First-principles data

Formula  Space group  Case  Functional  Remark  Result  measured
ZnMg4S5  No. 160  on the lattice of Mg4ZnSe5  PET-OMAD-S (machine-learned potential)  -  elastic modulus C44 17.21 GPa; isotropic Poisson ratio (VRH) 0.241; speed of sound (longitudinal, polycrystalline) 5.264 km/s; polycrystalline transverse sound velocity 3.076 km/s; Debye characteristic temperature from elastic data 345.8 K  -
GaMn3  No. 194  -  DFT-LDA  not the ground state  volume 11 Å³ per atom  -
BaHSeBr  No. 186  -  r²SCAN  -  elastic modulus C13 10.85 GPa; elastic modulus C33 15.75 GPa; elastic modulus C44 11.01 GPa; isotropic Poisson ratio (VRH) 0.382  -
Cu2Ba2PSbF2  No. 99  on the lattice of Ba2Cu2AsSbF2  LAK  -  calculated VBM–CBM gap 0.0 eV  -
AlPt3  No. 221  -1% biaxial strain in the (111) plane  GGA-PBEsol  -  volume 14 Å³ per atom  -
Ga2S2Te  I41md  +1% uniaxial strain along [100], other dimensions held  TASK  -  calculated VBM–CBM gap 3.1 eV  -
NiAuF6  No. 143  -  r²SCAN  -  density of states N(E) averaged over approximately EF ± 0.4 eV 0.290 states/eV per atom; spin polarization P close to the Fermi level -21.77 %; maximum spin magnetic moment on a single atom 1.674 μ_B; total energy with respect to the R-3-ordered phase 5.678 meV/atom  -
TiBaO3  No. 87  -  GGA-PBEsol  -  electron effective mass 2.10 m_0  TiBaO3 (phase not stated): electron mass = 10 m_e (smallest effective mass, slightly oxygen-deficient)
Co2IrNb  No. 38  +2% uniaxial strain along [010]  r²SCAN  -  unit cell dimension a 4.210 Å; unit cell dimension b 5.452 Å; length of lattice vector c 9.105 Å; D_calc 12.81 g/cc; mean NN distance 2.559 Å; minimum first-shell distance around Co 2.538 Å  -
BiSb3Te6  No. 12  C2/m order with 37% unlike pairs  GGA-PBEsol  doubtful: the cells may differ in a second way, such as a distortion that only some of them made, so their differences needn't come from the stated change  total energy with respect to the Imm2-ordered phase 1.240 meV/atom  -
B4P3Bi  I-42m  -  r²SCAN+D4  -  electron effective mass 0.22 m_0  -
GaCl3  No. 2  -  rev-vdW-DF2  -  calculated VBM–CBM gap 3.9 eV  -